Calculated properties

In-Zn-O in the amorphous phase (In:Zn at. ratio 1:1), In atom (bonded to 5 O; 3.12 Å from the defect) at an O vacancy with one H 4.1 Å away (charge -1; as H on metal; the missing O was bonded to 2 In and 2 Zn; the metals nearest to the vacant site are Zn at 1.6 Å, In at 1.8 Å, In at 2.5 Å, In at 3.1 Å and Zn at 3.3 Å); DFT-r2SCAN (remark: such values missed their lab check, which had only other elements; a learned potential made the glass; metals trap two of the electrons, and in HSE06 such forms are almost never as stable as charge +1); ¹¹⁵In quadrupolar coupling constant C_Q: 250 MHz; EFG tensor asymmetry: 0.54